Simulation summary

compound & symmetry & case & functional & remark & result \\
\hline
cobalt disilicide (CoSi2) & No. 225 & self-supporting film (orientation (111), thickness 3.07 nm), 30 atomic layers, Si termination top and bottom, bulk-truncated d12(Si–Co) = 0.77 Å, ordered N adatoms (8.2 nm⁻²) on the top face only & r2SCAN & the adsorbed layer is unstable against desorbing as molecules & height of N above the film's highest atom 0.50 Å; shortest distance from adsorbed N to Si 1.74 Å; shortest distance from adsorbed N to Co 1.91 Å \\
aluminum (Al) & No. 225 & self-supporting film (orientation (111), thickness 1.15 nm), slab of 5 atomic layers, ordered N adlayer (7.3 atoms/nm²) on the top surface & r2SCAN & - & height of N above the film's highest atom -0.50 Å; shortest distance from adsorbed N to Al 1.80 Å \\
NbAs & I41md & free-standing 1.77 nm thick (001) film, 12 atomic layers, unlike faces with the top one Nb-terminated, with 8.3 N atoms/nm² adsorbed in an ordered layer on the top face & r2SCAN & - & height of N above the film's highest atom 0.97 Å; shortest distance from adsorbed N to Nb 1.99 Å \\
AlIr & No. 221 & self-supporting film (orientation (110), thickness 0.64 nm), slab of 3 atomic layers, ordered N adlayer (7.9 atoms/nm²) on the top surface & r2SCAN & the adsorbed layer is unstable against desorbing as molecules & height of N above the film's highest atom 0.75 Å; shortest distance from adsorbed N to Al 1.84 Å; shortest distance from adsorbed N to Ir 1.97 Å \\
copper (Cu) & No. 225 & self-supporting film (orientation (111), thickness 1.86 nm), slab of 9 atomic layers, ordered N adlayer (9 atoms/nm²) on the top surface & r2SCAN & the adsorbed layer is unstable against desorbing as molecules & height of N above the film's highest atom 0.98 Å; shortest distance from adsorbed N to Cu 1.81 Å \\
ruthenium aluminide (RuAl) & No. 221 & self-supporting film (orientation (111), thickness 1.12 nm), 13 atomic layers, Al-terminated on both sides, ordered N adlayer of 6.5 atoms/nm² on the top surface & r2SCAN & the adsorbed layer is unstable against desorbing as molecules & height of N above the film's highest atom 0.33 Å; shortest distance from adsorbed N to Ru 1.89 Å; shortest distance from adsorbed N to Al 2.14 Å \\